Task: estimate the MACE-MPA-0 (machine-learned potential) result for hexagonal TiPd$_3$SiGe in P-6m2.
Answer: E$_{form}$ -0.4 eV atom⁻¹

Task: estimate the RPA@r2SCAN result for hexagonal GaS in P6$_3$/mmc (relaxed from the NiAs structure type) (remark: doubtful: it includes the strain energy of another functional's geometry).
Answer: E$_{form}$ -0.5 eV atom⁻¹
In the lab, GaS (hexagonal, P63/mmc) shows a formation enthalpy of -1.084 eV/atom (298 K).

Q: What does r2SCAN+D3(BJ) give for orthorhombic SnW$_3$Se$_8$ in Imm2?
A: The E$_{form}$ is -0.4 eV atom⁻¹.

Q: What does MACE-MPA-0 (machine-learned potential) give for hexagonal CrW$_3$C$_2$N$_2$ in P-6m2?
A: The E$_{form}$ is -0.1 eV atom⁻¹.

Task: estimate the optPBE-vdW result for monoclinic Ca$_2$AgBiTe$_4$ in P2/m.
Answer: E$_{form}$ -0.8 eV atom⁻¹

Q: What does optPBE-vdW give for orthorhombic TaCoNiAl$_5$ in Pmm2?
A: The E$_{form}$ is -0.3 eV atom⁻¹.

Task: estimate the PBEsol result for tetragonal Fe$_5$Sn$_7$ in I4mm.
Answer: E$_{form}$ 0.0 eV atom⁻¹

Task: estimate the HSE06 result for Al5Ga3As6Sb2 in Cm (remark: doubtful: it includes the strain energy of another functional's geometry).
Answer: E$_{form}$ -0.5 eV atom⁻¹

Task: estimate the mBEEF result for tetragonal Zr$_5$TaSi$_4$ in P4/m (remark: doubtful: it includes the strain energy of another functional's geometry).
Answer: E$_{form}$ -0.8 eV atom⁻¹

Q: What does PBEsol give for monoclinic Hf$_2$CoSi$_2$ in C2/m?
A: The E$_{form}$ is -0.9 eV atom⁻¹.

Q: What does PBEsol give for orthorhombic Hf$_2$Nb$_3$RuN$_6$ in Amm2?
A: The E$_{form}$ is -1.1 eV atom⁻¹.

Q: What does LDA give for orthorhombic C$_{10}$H$_6$N$_4$O$_4$ in Fmmm (remark: doubtful: it includes the strain energy of another functional's geometry)?
A: The E$_{form}$ is -0.5 eV atom⁻¹.

Q: What does r2SCAN+D3(BJ) give for rhombohedral VHfNbS$_6$ in R3 (remark: doubtful: it includes the strain energy of another functional's geometry)?
A: The E$_{form}$ is -1.4 eV atom⁻¹.

Task: estimate the r2SCAN-L result for monoclinic C$_5$H$_{10}$F$_6$N$_2$O$_4$Se$_2$ in P2$_1$/c (remark: doubtful: it includes the strain energy of another functional's geometry).
Answer: E$_{form}$ -0.6 eV atom⁻¹

Task: estimate the PET-OMat-S (machine-learned potential) result for La2Zn5In3 in P-4m2.
Answer: E$_{form}$ -0.3 eV atom⁻¹

Q: What does r2SCAN give for monoclinic Ta$_2$WO$_8$ in Cm (remark: doubtful: it includes the strain energy of another functional's geometry)?
A: The E$_{form}$ is -2.8 eV atom⁻¹.